Computed values

Within HSE06 on r2SCAN geometries, an O atom (bonded to 2 Ga and 2 Zn; to 1 Ga and 2 Zn without the defect; 3.90 Å from the defect) at an O vacancy holding two H (charge 0; as two H on metals; the missing O was bonded to 2 Ga and 1 Zn; nearest metals Ga at 1.8 Å, Zn at 2.0 Å, Zn at 3.0 Å, Zn at 3.1 Å and Ga at 3.2 Å) in amorphous Ga-Zn oxide (Ga:Zn = 1:1) (remark: such values missed their lab check; a learned potential made the glass; includes a lasting rearrangement of the glass) is found to have a nuclear quadrupole coupling constant C_Q of ¹⁷O of -4.01 MHz.
One impact of a neutral 50 eV Ar atom on Br/Si(100)-(2×1) (two Br per dimer, one on each atom) (incident at 55° from the normal, on a line that passes 1.80 Å from Br 2.1 Å above the top and 1.84 Å from Br 2.1 Å above the top, slab at 0 K, at the moment of the greatest force on the projectile) was studied in HSE06 on r2SCAN geometries (remark: not checked against measurements; one trajectory, not a mean), where its E_pot relative to the resting slab plus the isolated projectile equals 22.48 eV.
Within ωB97M-V//ωB97X-D3(BJ), the reactant complex of the gas-phase protolysis WBr5 + CH3CH(CH3)OH → W(CH3CH(CH3)O)Br4 + HBr (doublet) (remark: not checked against measurements; strong spin-orbit coupling is left out) is found to have an enthalpy change from the free reactants at 298 K of -86.8 kJ/mol.
Within r2SCAN+rVV10, the reaction Fe* + F* + Hhfac(g) → Fe(hfac)* + HF(g) at a top Fe atom (originally bonded to 5 F) on FeF3(01-12) at its fivefold site (1.33 nm² cell) (remark: not checked against measurements) is found to have a reaction energy of the ligand's uptake of -0.93 eV.
Within r2SCAN on r2SCAN+rVV10 geometries, a free-standing (011) slab of polar orthorhombic (Pca21) HfO2 with 8 cation layers (polar axis along c, 1×2 cell, F⁻ adsorption on the positive face and F-for-O substitution on the negative face, 1 of each per 74 Å² cell) (remark: not checked against measurements; includes the effect of the field from its faces' net charge; the bare film is only metastable) is found to have a formation energy per surface charge pair from the bare film and HF, with H2O as byproduct (negative values are favorable) of -4.725 eV.
The band of the bend of CH bonded to two C and Ru (mixed with the C-C stretch of CH bonded to two C and Ru; the 4th highest in wavenumber of 7 such; 6 modes per cell) at the reacting site after the step RuCp2 → Ru(C5H5)* + C5H5* on O/Ru(0001) at θ = 1/4 ML, hcp hollow sites, (2×2) (supercell cross-section 1.0 nm²) was studied in r2SCAN+rVV10 (remark: such values missed their lab check in r2SCAN+rVV10; the product may have lower forms), where its ω_harm (lowest mode of the band) equals 1009 1/cm and its harmonic wavenumber of the highest mode in the band equals 1073 1/cm.
Within RPBE, a single Cu atom adsorbed at an A-type, square-microfaceted step of Zr(0001) (remark: the same calculation in r2SCAN+rVV10 missed its lab check on barriers; the slab's magnetism may be an artefact) is found to have a hopping activation energy along the base of the step of 0.358 eV.
Interstitial Ag in alpha-As2Te3 (C2/m) was studied in DD-RSH-CAM + a hydrogenic model with r2SCAN's band mass (remark: a lower state may be missing; spin-orbit coupling matters here, and is left out; less sure for a partly filled d or f shell; this method missed its lab check), where its donor level (+/0) above Ev equals 0.61 eV and its donor level (+/0) below Ec equals 0.00 eV.
An O atom (of a hydroxyl; neighbours Ga at 1.83 Å (which has 4 O), Zn at 1.92 Å (4 O); H at 0.981 Å; 0.98 Å from the defect) at interstitial H (charge +1; as a hydroxyl; nearest metals Ga at 2.4 Å, Zn at 2.6 Å, Ga at 2.7 Å, Ga at 2.9 Å and Zn at 3.0 Å) in amorphous mixed oxide of indium, gallium and zinc in the atomic proportions 1:3:2 was studied in r2SCAN with a full core hole (remark: such values missed their lab check; a learned potential made the glass), where its O K-edge XANES onset shift (same atom, with defect minus without) equals 2.09 eV and its O K-edge XAS spectral centroid relative to that of the same atom in the absence of the defect equals 1.06 eV.
Within r²SCAN, 1L PbSnSSe (SnS-type, top Sn/Se, bottom Pb/S) (polar distortion along zigzag, clamped to the polar-phase lattice constants) (remark: not checked against measurements) is found to have an energy difference ΔE relative to the polar phase of 17.54 meV per 4-atom cell.
interstitial hydrogen in amorphous indium tin zinc oxide (In:Sn:Zn = 1:1:1) (structure 4, 150 atoms per cell, EF = EC, μ = ½E(H2)) was studied in r²SCAN (remark: a learned potential made the glass; the activation energy is too high, to judge by measurements on In-Ga-Zn oxides), where its E_f + Em (lowest formation energy, long-range migration barrier), q = +1 equals -0.37 eV.
Within B3LYP-D4/C-PCM with no outer waters, the aqueous [Ta(H3SiO4)2(OH)4]⁻ ion (octahedral, singlet, ligand bound by 2 O, protonated at O ×6; ligand, in any protonation state: silicate) is found to have a bond distance R(Ta–O) to the ligand of 2.003 Å, a length of the shortest Ta–OH bond of 1.959 Å and a maximum Ta–O bond length to a hydroxide ligand of 2.032 Å.